formula  symmetry  case  theory  mean E_surf [J/m²]  average isotropic surface stress (positive = tensile) [N/m]
TbPt2Sn  P63/mmc  (10-10) surface, ending in 2 Sn over TbPt2 and, on the other side, ending in TbPt2 over TbPt2  r²SCAN  1.42  1.5
Sn4As3  No. 166  (10-11) surface, Sn-terminated, with As and As beneath and, on the other side, Sn-terminated, with As and Sn beneath  r2SCAN+rVV10  0.62  0.7